DFT results

At the DFT-LDA level, the (100) surface of Cu2Sb-type MnAlGe (space group P4/nmm) (3.8 Å film) (remark: doubtful: it includes the strain energy of another functional's geometry) shows a surface energy of 1.74 J/m².